Simulation summary

When the aqueous equilibrium [Sn(H2O)5]²⁺ + C3H2O4²⁻ ⇌ [Sn(C3H2O4)(H2O)2] + 3 H2O (ligand, in any protonation state: malonate) is calculated with PBE0-D3(BJ)/SMD//B3LYP-D4 with 12 explicit outer waters (remark: the same calculation in ωB97M-V/SMD missed its lab check; the method's mean absolute error on like measurements is 2.2 log units), the log10 K_assoc at T = 25 °C is 5.8.

We ran ωB97M-V/SMD//B3LYP-D4 with 12 explicit outer waters plus a DLPNO-CCSD(T) correction found without them on the aqueous equilibrium [CoF(H2O)5]²⁺ + F⁻ ⇌ [CoF2(H2O)4]⁺ + H2O (remark: the same calculation in ωB97M-V/SMD missed its lab check; the method's mean absolute error on like measurements is 2.3 log units) and found that its log10 K_assoc at T = 25 °C is 0.9.

We ran r2SCAN-D4/SMD//B3LYP-D4 with no outer waters on the aqueous equilibrium [Pd(H2O)4]²⁺ + C2H2N3⁻ ⇌ [Pd(C2H3N3)(OH)(H2O)2]⁺ + H2O (ligand, in any protonation state: 1,2,4-triazole) (remark: the same calculation in ωB97M-V/SMD missed its lab check; the method's mean absolute error on like measurements is 8.8 log units) and found that its log10 K_assoc at T = 25 °C is 26.9.

We ran r2SCAN-D4/SMD//B3LYP-D4 with no outer waters on complex formation in water (C₇H₄O₃²⁻ + [In(H₂O)₆]³⁺ ⇌ [In(C₇H₅O₃)(OH)(H₂O)₄]⁺ + H₂O) (ligand, in any protonation state: salicylate) (remark: the same calculation in ωB97M-V/SMD missed its lab check; the method's mean absolute error on like measurements is 8.8 log units) and found that its log10 K_assoc at T = 25 °C is 31.2.

We ran r2SCAN-D4/SMD//B3LYP-D4 with no outer waters on the aqueous equilibrium [Zn(H2O)6]²⁺ + C5H8NO2⁻ ⇌ [Zn(C5H8NO2)(H2O)4]⁺ + 2 H2O (ligand, in any protonation state: L-prolinate) (remark: the same calculation in ωB97M-V/SMD missed its lab check; the method's mean absolute error on like measurements is 8.8 log units) and found that its log10 K_assoc at T = 25 °C is 12.4.

When the aqueous equilibrium [VF5(H2O)] + F⁻ ⇌ [VF6]⁻ + H2O is calculated with ωB97M-V/SMD//B3LYP-D4 with no outer waters (remark: this method missed its lab check; the method's mean absolute error on like measurements is 8.1 log units), the log10 K_assoc at T = 25 °C is 23.6 and the standard molar Gibbs energy of reaction at 25 °C is -134.9 kJ/mol.

We ran r2SCAN-D4/SMD//B3LYP-D4 with no outer waters on the reaction [In(H₂O)₆]³⁺ + C₃H₅O₃⁻ ⇌ [In(C₃H₅O₃)(H₂O)₄]²⁺ + 2 H₂O in aqueous solution (ligand, in any protonation state: L-lactate) (remark: the same calculation in ωB97M-V/SMD missed its lab check; the method's mean absolute error on like measurements is 8.8 log units) and found that its log10 K_assoc at T = 25 °C is 9.4.

When the aqueous equilibrium [Ni(H2O)6]²⁺ + C3H2O4²⁻ ⇌ [Ni(C3H2O4)(H2O)4] + 2 H2O (ligand, in any protonation state: malonate) is calculated with ωB97M-V/SMD//B3LYP-D4 with 12 explicit outer waters (remark: this method missed its lab check; the method's mean absolute error on like measurements is 1.8 log units), the log10 K_assoc at T = 25 °C is 6.4 and the standard molar Gibbs energy of reaction at 25 °C is -36.6 kJ/mol.

When [Co(H₂O)₆]³⁺ + CH₂N₅⁻ ⇌ [Co(CH₂N₅)(H₂O)₅]²⁺ + H₂O in water (ligand, in any protonation state: 5-aminotetrazolate) is calculated with r2SCAN-D4/SMD//B3LYP-D4 with no outer waters (remark: the same calculation in ωB97M-V/SMD missed its lab check; the method's mean absolute error on like measurements is 8.8 log units; a ligand is largely a radical, so the oxidation state is only formal), the log10 K_assoc at T = 25 °C is 18.5.

We ran PBE0-D3(BJ)/SMD//B3LYP-D4 with 12 explicit outer waters on [Ru(H₂O)₆]³⁺ + C₃H₃N₂⁻ ⇌ [Ru(C₃H₄N₂)(OH)(H₂O)₄]²⁺ + H₂O in water (ligand, in any protonation state: imidazole) (remark: the same calculation in ωB97M-V/SMD missed its lab check; the method's mean absolute error on like measurements is 2.2 log units) and found that its log10 K_assoc at T = 25 °C is 26.1.

When the formation of the neutral complex [Zn(C₂H₂O₂S)(H₂O)₄] from [Zn(H₂O)₆]²⁺ and C₂H₂O₂S²⁻ with release of 2 H₂O in aqueous solution (ligand, in any protonation state: thioglycolate) is calculated with LC-ωPBE-D3(BJ)/SMD//B3LYP-D4 with no outer waters (remark: the same calculation in ωB97M-V/SMD missed its lab check; the method's mean absolute error on like measurements is 8.8 log units), the log10 K_assoc at T = 25 °C is 24.6.

We ran r2SCAN-D4/SMD//B3LYP-D4 with no outer waters on aqueous complex formation ([Zn(H₂O)₆]^2+ + H₂PO₄^- = [Zn(H₂PO₄)(H₂O)₅]^+ + H₂O) (ligand, in any protonation state: phosphate) (remark: the same calculation in ωB97M-V/SMD missed its lab check; the method's mean absolute error on like measurements is 8.8 log units) and found that its log10 K_assoc at T = 25 °C is 5.6.